DFT results

When a Si dangling-bond site (backing atoms Si, Si, O) with incorporated bromine in the vicinity of the interface of HfO2 with (001)-oriented Si (0.5 Å beneath the top (001) surface of Si in contact with HfO2, interface 1) is calculated with r2SCAN (remark: one site in one model; the site was built around H, so may be tight; a lower structure may be missing; the passivant also bonds to other atoms; not checked against measurements), the energy released on binding a free Br atom, with the defect in charge state 0 both before and after is 3.11 eV, the Br binding energy with respect to the isolated atom, Fermi energy at the valence-band edge of Si (positive if binding is favourable) is 3.11 eV, the E_b vs. free Br atom (E_F at Si midgap, positive if bound) is 3.11 eV and the binding energy referenced to a single Br atom in vacuum (n-type limit with E_F at the Si CBM, positive for exothermic binding) is 3.11 eV.

We ran HSE06 on a C dangling bond (backed by three C, a C on a Si site of the top layer) with added Br near the interface of SiO2 on the polar faces of 4H-SiC (model 4) (d = 1.1 Å into 4H-SiC, interface 1: SiO2/Si-face 4H-SiC(0001)) (remark: one site in one model; the site was built around H, so may be tight; a lower structure may be missing; its depth differs with its charge; not checked against measurements) and found that its energy released on binding a free Br atom, with the defect in charge state 0 both before and after is 1.43 eV, its binding energy relative to an isolated Br atom (positive if bound) with the Fermi level at the 4H-SiC valence band maximum is -0.05 eV, its binding energy with respect to free atomic bromine for a mid-gap Fermi level in 4H-SiC (positive means favourable) is 1.43 eV and its binding energy relative to an isolated Br atom with the Fermi level at the conduction band minimum of 4H-SiC (positive = bound) is 1.43 eV.